{"compound": "monoclinic PdNiSn(100) surface", "space_group": "P2₁/m", "system": "film 7.7 angstroms in thickness", "method": "SG4", "computed E_gap [eV]": 0.00}
{"compound": "tetragonal LaAgO(100) surface", "space_group": "P4/nmm", "system": "film 8.0 angstroms in thickness", "method": "DFT-HSE06", "computed E_gap [eV]": 0.15}
{"compound": "hexagonal La₆RuSn₂", "space_group": "P6̄2m", "method": "DFT-HSE06", "computed E_gap [eV]": 0.00}
{"compound": "rhombohedral Ta₄Nb₃(0001) surface", "space_group": "R3̄m", "system": "film 13.2 angstroms in thickness", "method": "DFT-r2SCAN", "computed E_gap [eV]": 0.00}
{"compound": "rhombohedral InAlSe₂(112̄0) surface", "space_group": "R3m", "system": "film 9.3 angstroms in thickness", "method": "HISS", "computed E_gap [eV]": 1.26}
{"compound": "monoclinic CoCu₃(010) surface", "space_group": "C2/m", "system": "film 4.9 angstroms in thickness", "method": "DFT-r2SCAN", "computed E_gap [eV]": 0.00}
{"compound": "Y3Cu2In3", "space_group": "P-62m", "system": "(10-10) surface, 12.9 Å film", "method": "DFT-PBEsol", "computed E_gap [eV]": 0.00}
{"compound": "Ga2AlN2P", "space_group": "Imm2", "system": "(100) surface, 6.8 Å film", "method": "GAM", "computed E_gap [eV]": 1.85}
{"compound": "orthorhombic Hf₃P(010) surface", "space_group": "Cmcm", "system": "film 15.4 angstroms in thickness", "method": "DFT-HSE06", "computed E_gap [eV]": 0.00}
{"compound": "tetragonal Ru₃Ir₂NiAl₂(110) surface", "space_group": "P4/mmm", "system": "film 7.7 angstroms in thickness", "method": "DFT-PBEsol", "computed E_gap [eV]": 0.00}
{"compound": "CoRh2Te4", "system": "(001) film, about 12 Å thick (on the ordered crystal's own axes), with S for the outermost Te", "method": "HISS", "computed E_gap [eV]": 0.00}
{"compound": "Zr8N2O", "space_group": "C2/m", "system": "(010) surface, 3.8 Å film", "method": "DFT-r2SCAN", "computed E_gap [eV]": 0.00}
{"compound": "tetragonal Ti₄CoZn₃(110) surface", "space_group": "P4/mmm", "system": "film 6.4 angstroms in thickness", "method": "PBEsol+DMFT", "computed E_gap [eV]": 0.00}
{"compound": "BaAgBi", "space_group": "P-6m2", "system": "(11-20) surface, 9.7 Å film", "method": "DFT-PBEsol", "computed E_gap [eV]": 0.00}
{"compound": "Cu2GeS2Se", "space_group": "Imm2", "system": "(010) surface, 16.8 Å film", "method": "DFT (LDA)", "computed E_gap [eV]": 0.00}
{"compound": "triclinic CuCo₂As₂O₈(001) surface", "space_group": "P1̄", "system": "film 6.2 angstroms in thickness", "method": "DFT-HSE06", "computed E_gap [eV]": 2.87}